DFT-r2SCAN run on CeNi2Al4Ge2 (P-3m1) finished: E_f = -0.61 eV/atom
DFT-PBE run on BGe3Ta4W (No. 63) finished: E_f = -0.31 eV/atom